Computed values

With HISS, we obtain for the (100) face of La5NiTe2 [Pbam, no. 55] (film thickness 4.0 Å) a work function of 2.7 eV.
With LDA, we obtain for the (100) face of Hf2IrSi2 [P4/mbm, no. 127] (film thickness 9.3 Å) a work function of 4.2 eV.
With HSE12, we obtain for the (010) face of SnGeTe3 [Ima2, no. 46] (film thickness 18.9 Å) (remark: doubtful) a work function of 4.5 eV.
With PBEsol, we obtain for the (100) face of ZrNi2Si2 [P4/nmm, no. 129] (film thickness 3.8 Å) a work function of 4.5 eV.
Calculations on the (111) face of manganese diantimonide (MnSb2) [Pa-3, no. 205] (film thickness 11.2 Å) with MS-PBEl yield a work function of 4.4 eV.
Calculations on an isolated sheet of MnCoSe2 [P-4m2, no. 115] (thickness of 2 layers) with MVS (remark: doubtful) yield a work function of 5.5 eV.
Calculations on the (101) face of VAu3 [P4/nmm, no. 129] (film thickness 9.1 Å) with PBEsol yield a work function of 4.9 eV.
Calculations on the (110) face of Ta2VFe [Fm-3m, no. 225] (film thickness 8.7 Å) with r2SCAN yield a work function of 4.6 eV.
With optB86b-vdW, we obtain for a (100) slab of IrSn4 (approximately 13 Å thick, with Ge on the outermost Sn sites) a work function of 4.6 eV.
Calculations on the (100) face of ScNbSi [I4/mmm, no. 139] (film thickness 3.8 Å) with HISS yield a work function of 3.4 eV.
Calculations on the (100) face of Pd2InSb [P2_1/c, no. 14] (film thickness 7.9 Å) with HSE06 yield a work function of 4.3 eV.
With r2SCAN, we obtain for the (110) face of Ir2Co3 [I4/mmm, no. 139] (film thickness 7.5 Å) (remark: doubtful) a work function of 5.1 eV.
Calculations on the (100) surface of IrPt8 [I4/mmm] (8.3 Å film) with r2SCAN yield a work function of 5.5 eV.
Calculations on the (001) face of Pd4Te [P-42_1c, no. 114] (film thickness 11.5 Å) with vdW-DF2 yield a work function of 5.1 eV.
With r²SCAN+D3(BJ), we obtain for an isolated sheet of HfTiV2Se8 [C2/m, no. 12] (thickness of 2 layers) a work function of 5.7 eV.
With PBEsol, we obtain for a (100) slab of Sc4SiPS2 (approximately 10 Å thick, with In on the outermost Sc sites) a work function of 4.2 eV.
Calculations on the (010) face of Sr3Au4Al2 [C2/m, no. 12] (film thickness 9.1 Å) with HSE06 yield a work function of 3.2 eV.
Calculations on a (110) slab of WIr2Al (approximately 10 Å thick, with Ag on the outermost Al sites) with r2SCAN yield a work function of 5.0 eV.
With HSE06, we obtain for the (110) face of MgZr2Pt [P4mm, no. 99] (film thickness 4.7 Å) a work function of 3.6 eV.
Calculations on an isolated sheet of vanadium disulfide (VS2) [Cmce, no. 64] (1 monolayer) with LDA (remark: doubtful) yield a work function of 6.3 eV.
With PBEsol, we obtain for the (101) surface of Ti5Mn4Fe [P4/mmm] (8.6 Å film) a work function of 3.7 eV.
Calculations on the (11-20) face of Pd2Ni2AgIn5 [P3m1, no. 156] (film thickness 4.4 Å) with HSE06 yield a work function of 4.3 eV.
With r2SCAN, we obtain for a V_S[0] center (next to 1 Mo and 2 Sn) in a sheet of SnWMoS6 (27-site supercell) (remark: doubtful) a work function of 5.3 eV.
Calculations on the (001) face of Ba4InO [I4_1/a, no. 88] (film thickness 18.0 Å) with r²SCAN+rVV10 yield a work function of 2.1 eV.